| crystal | space group | system | functional | remark | result |
|---|---|---|---|---|---|
| Ta₅Pt | C2/m, #12 | (100) biaxial strain, ε∥ = +1.5%, ε⊥ = 0 | optB88-vdW | - | density of states within about 0.2 eV of the Fermi level 0.703 states/eV per atom; energy relative to the unstrained cell 11.60 meV/atom; mean in-plane stress, positive in tension 6.569 GPa |
| Hf3VCN3 | Pmmm | on the lattice of Hf3TiCN3 | GGA-PBEsol | doubtful | density of states within about 0.2 eV of the Fermi level 0.407 states/eV per atom; largest spin moment on one atom 1.427 μB |
| ZrV4Hf | F-43m | - | r2SCAN+rVV10 | - | density of states within about 0.2 eV of the Fermi level 2.128 states/eV per atom |
| YHfZr₂N | P4/mmm, #123 | using the ScHfZr₂N cell parameters | mBEEF | - | density of states within about 0.2 eV of the Fermi level 0.885 states/eV per atom |
| PtAg₃ | C2/m, #12 | - | N12 | - | density of states within about 0.2 eV of the Fermi level 0.340 states/eV per atom; mean Fermi velocity 8.452 10⁵ m/s |
| Zr2ZnN | P63/mmc | - | GGA-PBEsol | - | density of states within about 0.2 eV of the Fermi level 0.474 states/eV per atom |
| TaAl | P-6m2, #187 | - | TM | - | density of states within about 0.2 eV of the Fermi level 0.467 states/eV per atom; mean Fermi velocity 6.072 10⁵ m/s |
| SnGeIn2S5 | R3m | - | r2SCAN+rVV10 | - | density of states within about 0.2 eV of the Fermi level 0.166 states/eV per atom; shear modulus (Hill average) 17.03 GPa; Young's modulus (Hill average) 43.90 GPa; elastic constant C11 91.92 GPa; elastic constant C12 46.70 GPa; elastic constant C13 22.47 GPa |
| IrPt₃Rh₄ | R-3m, #166 | 4.5 GPa | LDA | - | density of states within about 0.2 eV of the Fermi level 1.427 states/eV per atom |
| PbSi₄C | Imm2, #44 | -1.2% [010] uniaxial strain | mBEEF | - | density of states within about 0.2 eV of the Fermi level 0.236 states/eV per atom; energy relative to the unstrained cell 1.280 meV/atom; uniaxial stress, positive in tension -1.802 GPa |
| Zr3Bi2 | R-3m | on the lattice of Ti3Bi2 | LDA | - | density of states within about 0.2 eV of the Fermi level 0.492 states/eV per atom |
| MoP | P-6m2, #187 | - | OFR2 | - | density of states within about 0.2 eV of the Fermi level 0.396 states/eV per atom; mean Fermi velocity 6.082 10⁵ m/s; Drude plasma energy (mean over directions) 5.402 eV; Drude plasma energy (in the basal plane) 5.080 eV; Drude plasma energy (along c) 5.995 eV; resistivity times mean free path, ρλ (mean over directions) 11.37 10⁻¹⁶ Ω m² |
| WAlS4 | Cmmm | - | r²SCAN | - | density of states within about 0.2 eV of the Fermi level 0.582 states/eV per atom |
| In₂Ga₂AsBi₃ | Pmm2, #25 | - | r2SCAN+D4+SOC | - | density of states within about 0.2 eV of the Fermi level 0.104 states/eV per atom |
| YRh₂Sn | I4/mmm, #139 | under +4.5% shear between [110] and [001] | LDA | - | density of states within about 0.2 eV of the Fermi level 0.441 states/eV per atom; mean Fermi velocity 4.910 10⁵ m/s |
| TiPt₂S₂Se₄ | P3m1, #156 | - | rVV10 | - | density of states within about 0.2 eV of the Fermi level 0.312 states/eV per atom; shear modulus (Hill average) 26.12 GPa; Young's modulus (Hill average) 66.07 GPa; elastic constant C11 137.8 GPa; elastic constant C12 44.94 GPa; elastic constant C13 26.39 GPa |
| Ni2Sn | Pmmn | - | r²SCAN | - | density of states within about 0.2 eV of the Fermi level 0.438 states/eV per atom; Drude plasma energy (mean over directions) 4.147 eV; resistivity times mean free path, ρλ (mean over directions) 14.43 10⁻¹⁶ Ω m² |
| SnHgBe2Te4 | P3m1 | - | rSCAN | - | density of states within about 0.2 eV of the Fermi level 0.309 states/eV per atom |
| AgCu₂I₄ | P-42m, #111 | +1.2% (001) biaxial strain | optPBE-vdW | doubtful: the average over energy may be far from the value at the Fermi level itself, and can even change the other way | density of states within about 0.2 eV of the Fermi level 0.792 states/eV per atom |
| Ni₂CuAl | Pmmm, #47 | - | MS-B86bl | - | density of states within about 0.2 eV of the Fermi level 0.335 states/eV per atom; mean Fermi velocity 5.507 10⁵ m/s |
| W₂Re | Cmmm, #65 | - | GGA-PBEsol | - | density of states within about 0.2 eV of the Fermi level 0.716 states/eV per atom |
| HfNiCuIn | F-43m | - | MS0 | - | density of states within about 0.2 eV of the Fermi level 0.397 states/eV per atom; mean Fermi velocity 4.723 10⁵ m/s |
| Cu₂Sn₂As₃Sb | C2, #5 | - | BEEF-vdW | - | density of states within about 0.2 eV of the Fermi level 0.502 states/eV per atom |
| Lu₂N | P-3m1, #164 | - | WC | - | density of states within about 0.2 eV of the Fermi level 0.922 states/eV per atom; mean Fermi velocity 2.807 10⁵ m/s |